Calculated properties

Within LAK on r²SCAN geometries, Nb-doped InGaZnO4 (R3m, 11.1% of Ga sites substituted, 1.4×10²¹ cm⁻³) (periodically doped crystal, Ga and Zn segregated by layer, neutral dopants in a Cs configuration, cell held at the pristine r2SCAN size and shape, no spin-orbit interaction) (remark: not checked against measurements; another form is close in energy, and other methods may prefer it) is found to have a mean energy of the minority-spin Nb d level in the conduction band (above the valence band edge) of 4.64 eV, a bottom of the minority-spin Nb d level in the conduction band (above the valence band edge) of 4.22 eV, a top of the minority-spin Nb d level in the conduction band (above the valence band edge) of 5.04 eV, an electron filling of the minority-spin niobium d level within the conduction band of 0.0 % and a share on Nb of the minority-spin Nb d level in the conduction band of 63 %. SnO2 (P42/mnm) with Nb on 4.17% of the Sn sites (1.1×10²¹ cm⁻³) (periodic array of neutral dopants, at the undoped r2SCAN lattice, no spin-orbit coupling) was studied in r²SCAN (remark: not checked against measurements; dopant states pin the Fermi level, so the carrier count is an estimate), where its mean energy of the minority-spin Nb d level in the conduction band (above the valence band edge) equals 4.25 eV, its bottom of the minority-spin Nb d level in the conduction band (above the valence band edge) equals 3.90 eV, its top of the minority-spin Nb d level in the conduction band (above the valence band edge) equals 4.53 eV, its electron filling of the minority-spin niobium d level within the conduction band equals 0.0 % and its share on Nb of the minority-spin Nb d level in the conduction band equals 62 %.